β-silicon nitride, P-for-N substitution (P_{N}), 1×10²⁰ cm⁻³ neutral defects, P relaxed away from the ideal 6h N position by HSE06 (partly with r2SCAN force constants) + T-matrix and Boltzmann transport (remark: the same calculation in r2SCAN missed its lab check; this method makes the pure crystal's conductivity far too high) → average inverse relaxation time for phonon-defect scattering at 2 THz 0.40 ns⁻¹, average inverse relaxation time for phonon-defect scattering at 3 THz 6.3 ns⁻¹, average inverse relaxation time for phonon-defect scattering at 4 THz 25 ns⁻¹, average inverse relaxation time for phonon-defect scattering at 6 THz 120 ns⁻¹, average inverse relaxation time for phonon-defect scattering at 8 THz 110 ns⁻¹, average inverse relaxation time for phonon-defect scattering at 12 THz 97 ns⁻¹
amorphous indium gallium zinc oxide with an atomic ratio of In:Ga:Zn = 1:3:2, O atom (bonded to 2 Ga and 1 Zn; 2.59 Å from the defect) at an O vacancy holding one H (charge +1; as H on metal; the missing O was bonded to 1 In and 3 Ga; nearest metals Ga at 1.6 Å, Ga at 2.3 Å, In at 2.4 Å, Ga at 2.5 Å and Ga at 3.1 Å) by LAK on r2SCAN geometries (remark: such values missed their lab check; a learned potential made the glass; the sign means little, as η is near 1) → C_Q(¹⁷O) -5.28 MHz
one Ga atom filling a monovacancy 3.0 Å beneath the Ru(10-10) surface by rev-vdW-DF2 → height h of Ga above the top atoms of the bare surface -3.04 Å, Ga displacement from the ideal lattice site 0.04 Å, minimum Ga–Ru interatomic distance 2.67 Å, Bader charge on Ga 0.46 e, Δr_max (host atoms) 0.04 Å
CO adsorbed on the Al-terminated (110) surface of γ-TiAl by r2SCAN+rVV10//rev-vdW-DF2 (remark: the same calculation in rev-vdW-DF2 missed its lab check on binding energies; the slab's lower magnetic state isn't used) → G_ads (harmonic), 10 Pa, 200 °C -0.49 eV, G_ads (harmonic), 10 Pa, 300 °C -0.25 eV, G_ads (harmonic), 10 Pa, 400 °C 0.00 eV
the transition state of the gas-phase addition WOF4 + SiH4 → W(SiH3)(OH)F4, singlet path by ωB97X-D3(BJ) → interatomic distance R(H-Si) of the cleaving bond 1.92 Å, MBO(H–Si) for the breaking bond 0.31, length of the forming W–Si bond 2.74 Å, W–Si Mayer bond order (forming bond) 0.66, length of the forming H–O bond 1.23 Å, H–O Mayer bond order (forming bond) 0.42
gas-phase ion-pair dissociation e⁻ + SiClBrI → SiClI⁺ + Br⁻ + e⁻ by PBE0-D3(BJ)//ωB97X-D3(BJ) (remark: not checked against measurements) → minimum energy thermochemically required for the reaction at 0 K 8.10 eV
beta-gallium(III) oxide, Ga self-interstitial (Ga_{i}), charge state +1 by r²SCAN (remark: such values missed their lab check, which had only other elements) → initial-state Ga 2p BE shift vs. the perfect crystal (avg. of 2 atoms, 3.7 Å from defect center) 0.56 eV
pristine NiAl(110), C atom (in C2H6ClSi; bonded to 3 H and Si; one of 2 alike) of reacted SiMe2Cl2 (split into C2H6ClSi (on Al and Ni) and Cl (on Al and Ni)), adsorbed at an areal density of 1.08/nm² by r2SCAN ΔSCF on r2SCAN+rVV10 geometries (remark: its lab check passed, but had no case like this; other products may be lower) → C 1s core-level binding energy (CLBE, Fermi-level reference, aligned to one measured peak) 283.76 eV